Simulation summary

| compound | symmetry | system | method | remark | result |
|---|---|---|---|---|---|
| Hf2Ta3C5 | Immm, No. 71 | (010) facet, thickness t = 9.0 Å | WC | - | mean density of states in a window of roughly ±0.2 eV centred on EF 0.213 states/eV per atom |
| PtTe | R-3m | sheet, 1 layer | DFT (LDA) | - | mean density of states in a window of roughly ±0.2 eV centred on EF 0.560 states/eV per atom |
| CsCl-type IrAl | - | (110) facet, thickness t = 4.2 Å | DFT (LDA) | - | mean density of states in a window of roughly ±0.2 eV centred on EF 0.776 states/eV per atom |
| NbWMoS6 | Cm, No. 8 | two-dimensional (2D) nanosheet, 2L | PBE+D3(BJ) | - | mean density of states in a window of roughly ±0.2 eV centred on EF 0.382 states/eV per atom |
| MoGeC2 | P3m1, No. 156 | (11-20) facet, thickness t = 8.0 Å | DFT-PBEsol | - | mean density of states in a window of roughly ±0.2 eV centred on EF 0.330 states/eV per atom |
| Ti2HfCN2 | I4/mmm | (110) surface, 6.6 Å film | DFT-PBE | - | mean density of states in a window of roughly ±0.2 eV centred on EF 0.292 states/eV per atom |
| HfWC | - | (11-20) film, about 8 Å thick | vdW-DF-cx | - | mean density of states in a window of roughly ±0.2 eV centred on EF 0.698 states/eV per atom |
| CdCoO2 | R-3m, No. 166 | (10-10) facet, thickness t = 5.3 Å | DFT-r2SCAN | - | mean density of states in a window of roughly ±0.2 eV centred on EF 0.202 states/eV per atom; near-EF spin polarization -41.62 %; max. atomic spin moment ms 2.494 μB |
| Li2AgP | P63/mmc | (0001) surface, 7.6 Å film | DFT-PBEsol | - | mean density of states in a window of roughly ±0.2 eV centred on EF 0.084 states/eV per atom |
| FeCoSeTe | Pmm2 | sheet, 1 layer | rev-vdW-DF2 | - | mean density of states in a window of roughly ±0.2 eV centred on EF 0.521 states/eV per atom |
| fluorite-type PtAl2 | Fm-3m | (111) surface, 17.0 Å film | DFT-PBEsol | - | mean density of states in a window of roughly ±0.2 eV centred on EF 0.416 states/eV per atom |
| NiAgAl2 | C2/m, No. 12 | (010) facet, thickness t = 8.5 Å | DFT-PBE | - | mean density of states in a window of roughly ±0.2 eV centred on EF 0.548 states/eV per atom |
| HfSeTe | P3m1, No. 156 | two-dimensional (2D) nanosheet, 3L | MS2 | - | mean density of states in a window of roughly ±0.2 eV centred on EF 0.199 states/eV per atom |
| lautite (CuAsS) | - | (010) facet, thickness t = 7.5 Å | optB86b-vdW | - | mean density of states in a window of roughly ±0.2 eV centred on EF 0.295 states/eV per atom |
| LaIrSi3 | I4mm, No. 107 | - | DFT-r2SCAN | - | mean density of states in a window of roughly ±0.2 eV centred on EF 0.301 states/eV per atom |
| alpha-ZrSi | - | (100) facet, thickness t = 10.5 Å | DFT-PBE | - | mean density of states in a window of roughly ±0.2 eV centred on EF 0.558 states/eV per atom |
| ordered Zr0.5Ti0.5Si | Pmc2_1, No. 26 | (010) facet, thickness t = 5.1 Å | DFT-PBEsol | - | mean density of states in a window of roughly ±0.2 eV centred on EF 1.178 states/eV per atom |
| NiAg3 | P4/mmm, No. 123 | (110) facet, thickness t = 6.0 Å | DFT-PBE | doubtful | mean density of states in a window of roughly ±0.2 eV centred on EF 0.740 states/eV per atom |
| AuGa | Pnma, No. 62 | - | optB88-vdW | - | mean density of states in a window of roughly ±0.2 eV centred on EF 0.273 states/eV per atom |
| YAuSn | P63mc | (10-10) surface, 12.2 Å film | DFT-PBE | - | mean density of states in a window of roughly ±0.2 eV centred on EF 0.474 states/eV per atom |
| VSeTe | P-3m1 | sheet, 2 layers | PBE+D3(BJ) | doubtful | mean density of states in a window of roughly ±0.2 eV centred on EF 0.282 states/eV per atom; near-EF spin polarization -34.47 % |
| hexagonal MoP | - | (11-20) facet, thickness t = 6.4 Å | DFT-PBEsol | - | mean density of states in a window of roughly ±0.2 eV centred on EF 0.749 states/eV per atom |
| PdTa2S3Se3 | Cm, No. 8 | two-dimensional (2D) nanosheet, 2L | PBE+D3(BJ) | - | mean density of states in a window of roughly ±0.2 eV centred on EF 0.157 states/eV per atom |
| Cr3MnGaAl | P4mm, No. 99 | (110) facet, thickness t = 8.2 Å | DFT-PBEsol | doubtful | mean density of states in a window of roughly ±0.2 eV centred on EF 0.803 states/eV per atom |
| Mg2AgCuAs2 | P-4m2, No. 115 | (001) facet, thickness t = 19.9 Å | vdW-DF2 | - | mean density of states in a window of roughly ±0.2 eV centred on EF 0.086 states/eV per atom |
| Au2Ag | Immm, No. 71 | (010) facet, thickness t = 4.1 Å | PW91 | - | mean density of states in a window of roughly ±0.2 eV centred on EF 0.315 states/eV per atom |
| IrPtGeSi | P2_1/m, No. 11 | (010) facet, thickness t = 7.2 Å | DFT-PBEsol | - | mean density of states in a window of roughly ±0.2 eV centred on EF 0.462 states/eV per atom |
| B2CTe | R3m, No. 160 | - | rVV10 | - | mean density of states in a window of roughly ±0.2 eV centred on EF 0.219 states/eV per atom; ⟨vF⟩ 6.913 10⁵ m/s |
| MoGeSi | I4mm, No. 107 | (110) facet, thickness t = 11.5 Å | DFT-PBE | - | mean density of states in a window of roughly ±0.2 eV centred on EF 0.537 states/eV per atom |
| ordered NbW0.5Mo0.5 | Cmmm, No. 65 | - | WC | - | mean density of states in a window of roughly ±0.2 eV centred on EF 0.609 states/eV per atom; ⟨vF⟩ 6.998 10⁵ m/s |
| fluorite-type CoSi2 | Fm-3m | (111) surface, 9.2 Å film | DFT-PBEsol | - | mean density of states in a window of roughly ±0.2 eV centred on EF 0.695 states/eV per atom |
| AuCu2Sn | Cmcm | (110) surface, 10.0 Å film | DFT-PBE | doubtful | mean density of states in a window of roughly ±0.2 eV centred on EF 0.372 states/eV per atom |